Calculated properties

r²SCAN gives CuNbB4 [P6/mmm, hexagonal] a density of 6.10 g/cm^3, a cohesive energy Ec of 6.01 eV/atom and a N(EF) of 0.29 per eV per atom. r2SCAN+rVV10 gives NH4InBr2 [P-4m2] a density of 3.92 g/cm^3, a decomposition energy (negative if stable) of 14 meV per atom and a cohesive energy Ec of 3.09 eV/atom. r²SCAN predicts that HfMgSb [P4/nmm, tetragonal] has a density of 7.91 g/cm^3, a cohesive energy Ec of 4.06 eV/atom and a N(EF) of 0.238 per eV per atom. r²SCAN predicts that Rh2Te3 [P-31m, trigonal] has a density of 8.45 g/cm^3, a cohesive energy Ec of 3.95 eV/atom and a N(EF) of 0.719 per eV per atom. GGA-PBE gives TcScB2 [Amm2, orthorhombic] a density of 6.20 g/cm^3, a decomposition energy (negative if stable) of -3 meV per atom, a cohesive energy Ec of 6.54 eV/atom and a N(EF) of 0.02 per eV per atom. r²SCAN gives PtK2H2 [Fdd2, orthorhombic] a density of 3.85 g/cm^3 and a cohesive energy Ec of 2.77 eV/atom. rev-vdW-DF2 gives CaI2·2H2O [C2/m, monoclinic] a density of 3.05 g/cm^3 and a decomposition energy (negative if stable) of -2 meV per atom. r2SCAN+rVV10 gives MoAlB MAB phase [Cmcm] a density of 6.43 g/cm^3, a decomposition energy (negative if stable) of -44 meV per atom, a cohesive energy Ec of 5.83 eV/atom and a N(EF) of 0.22 per eV per atom. In the lab, it shows a density of 6.373 g/cm³. r²SCAN predicts that TiOF2 [C2/m, monoclinic] has a density of 3.71 g/cm^3 and a cohesive energy Ec of 5.81 eV/atom. In experiments on TiOF2 (cubic, Pm-3m), the density is 3.09 g/cm³ (X-ray diffraction). r²SCAN gives TcAgCa2O6 [P2_1/c, monoclinic] a density of 5.06 g/cm^3, a decomposition energy (negative if stable) of 21 meV per atom and a cohesive energy Ec of 5.07 eV/atom. r²SCAN predicts that Pb2BO3F [P6_3/m, hexagonal] has a density of 7.26 g/cm^3, a decomposition energy (negative if stable) of -2 meV per atom and a cohesive energy Ec of 5.09 eV/atom. r²SCAN predicts that InThLa2 [P4/mmm, tetragonal] has a density of 8.18 g/cm^3, a cohesive energy Ec of 4.34 eV/atom and a N(EF) of 1.329 per eV per atom.